At the vdW-DF2 level, RuTi3CN3 (#99) shows a cell volume per atom of 10.5 Å^3/atom.

According to PBEsol, V2Pt3Zn intermetallic (#123) (+0.75% uniaxial strain along [001]) has a lowest optical-branch frequency at the BZ center (negative for an imaginary mode) of 65.21 cm⁻¹.

At the PBEsol level, CaNiSi (P4/nmm) shows a N(E) within ~0.2 eV of E_F of 0.651 states/eV per atom, a VRH shear modulus G of 41.50 GPa, a Young's modulus (Voigt–Reuss–Hill average) of 103.4 GPa, a C11 of 152.8 GPa, a C12 of 27.95 GPa and a C13 of 44.38 GPa.

According to PBEsol, CsRbSr2P2 (cesium rubidium strontium phosphide) (#99) (on the lattice of CsRbSr2As2) has a lowest optical-branch frequency at the BZ center (negative for an imaginary mode) of 24.49 cm⁻¹.

At the HSE06 level, LaRuIrB2 (I-4m2) shows a lowest optical-branch frequency at the BZ center (negative for an imaginary mode) of 89.79 cm⁻¹.

According to HSE06, CsErTe2 (R-3m) (remark: not the ground state) has a magnetic moment per atom of 0.75 μB per atom.

At the PBEsol level, MgCdO2 (magnesium cadmium oxide) (#122) shows a lowest optical-branch frequency at the BZ center (negative for an imaginary mode) of 96.31 cm⁻¹.

At the r2SCAN level, BaMgO2 (barium magnesium oxide) (#152) (remark: without LO-TO splitting) shows a top zone-centre optical mode of 637 cm⁻¹.

At the PET-OMAD-S (machine-learned potential) level, Sr2SiS4 (#40) shows a cell volume per atom of 24.4 Å^3/atom.

According to PBEsol, RbAuF6 (rubidium gold fluoride) (#166) has a hole conductivity effective mass (directional harmonic mean) of 4.227 m_e, a VRH shear modulus G of 5.74 GPa, a Young's modulus (Voigt–Reuss–Hill average) of 15.10 GPa, a C11 of 22.57 GPa and a C12 of 10.42 GPa.

According to r2SCAN, Sc3ZnS (scandium zinc sulfide) (#221) has a lowest optical-branch frequency at the BZ center (negative for an imaginary mode) of 50.76 cm⁻¹.

According to r2SCAN+D3(BJ), Pt2Zr2S2Te5Se (#8) has a N(E) within ~0.4 eV of E_F of 0.234 states/eV per atom and an E_mix (ref. ZrPtSSe3 and ZrPtSTe3, both Pm) of 23.84 meV/atom.

At the optB88-vdW level, MgZrN2 (R-3m) shows a cell volume per atom of 11.7 Å^3/atom.

At the TASK level, AgSbF6 (R-3) (remark: doubtful) shows a hole conductivity effective mass (directional harmonic mean) of 5.784 m_e.

At the r2SCAN level, CdPbCaO2Cl2 (#8) shows a lowest optical-branch frequency at the BZ center (negative for an imaginary mode) of 64.71 cm⁻¹, a mean electronic dielectric constant ε_∞ of 3.900 and a directionally averaged long-wavelength refractive index of 1.975.

According to HSE06, B2PSb (R3m) (at 12 GPa) has a calculated E_g^dir of 2.617 eV.

At the PET-OMat-S (machine-learned potential) level, hcp Ag (#194) (+1% biaxial strain in the (11-20) plane) shows an energy relative to the unstrained structure of 1.256 meV/atom and a mean in-plane stress (negative in compression) of 1.054 GPa.

At the r2SCAN level, CdAu2SiTe4 (#121) shows a cell volume per atom of 30.9 Å^3/atom.

At the HSE06 level, VCo2Zn intermetallic (#123) (remark: without LO-TO splitting) shows a top zone-centre optical mode of 284 cm⁻¹.

According to PBEsol, PbSnZnBeP4 (#82) (remark: doubtful: the gap is so narrow that the bands may be inverted) has a hole conductivity effective mass (directional harmonic mean) of 0.125 m_e.

At the r2SCAN level, NaAg4Cl5 (sodium silver chloride) (#139) shows a hole conductivity effective mass (directional harmonic mean) of 0.821 m_e.

According to rVV10, PtS2Cl2 (#12) has an incompressibility of 39 GPa.

According to HSE06, TiSnO4 (I41/amd) has a calculated VBM–CBM gap of 4.60 eV.

At the PBEsol level, MnFeInGa (Pmmm) (-1% biaxial strain in the (010) plane) (remark: without LO-TO splitting) shows a top zone-centre optical mode of 252 cm⁻¹.

According to LDA, Pd9Al2Sn (P-3m1) has a N(E) within ~0.4 eV of E_F of 0.698 states/eV per atom.

According to PBEsol, Sc2O3 (R-3c) has a formation enthalpy of -3.61 eV per atom. In experiments on Sc2O3 (Ia-3), the formation enthalpy is -1908.7 kJ/mol (298 K).

At the AM05 level, Cu2CsCl2I (#11) shows a calculated VBM–CBM gap of 2.09 eV.

According to PET-MAD-S 1.6 (machine-learned potential), Sc6Si2TeSe3 (#5) has a v_t (polycrystal) of 3.341 km s⁻¹ and a Debye temperature Θ_D from the average sound velocity of 395.3 K.

According to r2SCAN, InGa3P3Bi (#160) has a cell volume per atom of 24.2 Å^3/atom.

According to MACE-MPA-0 (machine-learned potential), CuAl2SeTe3 (P1) (remark: without LO-TO splitting) has a top zone-centre optical mode of 315 cm⁻¹.

According to MS0, YO2 (yttrium oxide) (#12) (remark: doubtful: it includes the strain energy of another functional's geometry) has a formation enthalpy of -3.26 eV per atom.

At the r2SCAN+SOC level, Zr2AgAl intermetallic (#123) shows a N(E) within ~0.2 eV of E_F of 0.803 states/eV per atom and a mean Fermi speed of 3.614 10⁵ m/s.